Q: What does r²SCAN give for magnesium chloride fluoride [P4/nmm, No. 129]?
A: The density ρ is 2.81 g cm⁻³, the energy relative to competing phases is 175 meV atom⁻¹ and the cohesive energy (E_coh) is 4.12 eV per atom.

Task: estimate the r²SCAN result for CsGeIO6 [P312, No. 149].
Answer: density ρ 4.70 g cm⁻³, energy relative to competing phases 28 meV atom⁻¹ and cohesive energy (E_coh) 3.69 eV per atom

Task: estimate the r²SCAN result for zinc tetracyanonickelate [P4_2/mmc, No. 131].
Answer: density ρ 1.06 g cm⁻³, energy relative to competing phases 253 meV atom⁻¹ and cohesive energy (E_coh) 5.39 eV per atom

Q: What does r²SCAN give for YZnGaO4 [R3m, No. 160]?
A: The density ρ is 5.56 g cm⁻³, the energy relative to competing phases is 57 meV atom⁻¹ and the cohesive energy (E_coh) is 5.40 eV per atom.

Q: What does r2SCAN+rVV10 give for CsTlCuI3 [Cmcm, No. 63] (no spin)?
A: The density ρ is 5.40 g cm⁻³ and the cohesive energy (E_coh) is 2.80 eV per atom.

Experimentally, Tl2Te3 (monoclinic, Cc) has a density of 7.988 g/cm³ (X-ray density, X-ray diffraction).
Q: What does r2SCAN+rVV10 give for Tl2Te3 [C2/c]?
A: The density ρ is 7.88 g cm⁻³, the energy relative to competing phases is -3 meV atom⁻¹ and the cohesive energy (E_coh) is 2.67 eV per atom.

Measurements on MnO(OH) (manganite, P21/c) find a density of 4.3 g/cm³ (specific gravity).
Task: estimate the r2SCAN+rVV10 result for manganese oxyhydroxide [Pmn2_1, No. 31].
Answer: density ρ 4.40 g cm⁻³ and cohesive energy (E_coh) 4.62 eV per atom

Q: What does r²SCAN give for La3Y4Pd2Ag3 [P4/mmm, No. 123] (no spin)?
A: The density ρ is 7.06 g cm⁻³ and the cohesive energy (E_coh) is 4.19 eV per atom.

Q: What does r²SCAN give for LiSi2N3 [Cmc2_1, No. 36]?
A: The density ρ is 3.00 g cm⁻³, the energy relative to competing phases is -108 meV atom⁻¹ and the cohesive energy (E_coh) is 5.54 eV per atom.

Task: estimate the r2SCAN+rVV10 result for Cs2PtSn2 [Cmmm, No. 65].
Answer: density ρ 5.98 g cm⁻³, energy relative to competing phases 105 meV atom⁻¹, cohesive energy (E_coh) 3.29 eV per atom and electronic DOS g(E_F) 0.46 per eV per atom

Task: estimate the r2SCAN+rVV10 result for HgInGaSe2 [P3m1, No. 156].
Answer: density ρ 6.36 g cm⁻³, energy relative to competing phases 72 meV atom⁻¹ and cohesive energy (E_coh) 2.83 eV per atom

Task: estimate the GGA-PBE result for HfVGaC [P-6m2, No. 187].
Answer: density ρ 9.12 g cm⁻³, energy relative to competing phases 87 meV atom⁻¹, cohesive energy (E_coh) 6.12 eV per atom and electronic DOS g(E_F) 0.65 per eV per atom

Task: estimate the r²SCAN result for Mg4O3(CN2) [R-3m, No. 166].
Answer: density ρ 3.17 g cm⁻³, energy relative to competing phases 36 meV atom⁻¹ and cohesive energy (E_coh) 5.31 eV per atom

Q: What does r2SCAN+rVV10 give for Mg2CdCl6 [P-31m]?
A: The density ρ is 2.99 g cm⁻³, the energy relative to competing phases is 8 meV atom⁻¹ and the cohesive energy (E_coh) is 3.38 eV per atom.

Task: estimate the r²SCAN result for V4MoO13 [P1, No. 1].
Answer: density ρ 3.62 g cm⁻³, energy relative to competing phases 19 meV atom⁻¹ and cohesive energy (E_coh) 5.77 eV per atom

Task: estimate the r²SCAN result for ordered BSe0.25S0.75 [P3m1, No. 156].
Answer: density ρ 2.98 g cm⁻³, energy relative to competing phases 25 meV atom⁻¹ and cohesive energy (E_coh) 4.90 eV per atom